Calculations on Ir substituting for Si in zinc-blende Si0.5Ge0.5 (an ordered alloy, charge -1, atom: Ge with 3 Si at 2.37 Å and 1 Ir at 2.38 Å, 2.4 Å from the defect) with HSE06 ΔSCF on r2SCAN geometries (remark: such values missed their lab check; metastable, as the same atoms form a lower defect; the ground state's spin is unsure; one k-point can split like atoms by about 0.3 eV) yield a core-level Ge 2p binding-energy shift (relative to the perfect crystal) of -0.96 eV.